Computed values

C6H14P4O4Te2 in P-1, no. 2, ε_biax = +2.4% in the (001) plane, all other strains zero; rVV10; m_e*: 1.01 mₑ
Kr in P63/mmc, no. 194, P = 4 GPa; LDA; volume per atom: 29.4 Å³/atom
ordered Sn0.5Si0.5C3 in Amm2, no. 38, under uniaxial strain of -1% in the [010] direction; r2SCAN+rVV10; elastic strain energy: 0.156 meV per atom; uniaxial stress (+ tensile, − compressive): -0.236 GPa
Ba5Bi2OSe in P4/mmm, no. 123; PBEsol; volume per atom: 36.6 Å³/atom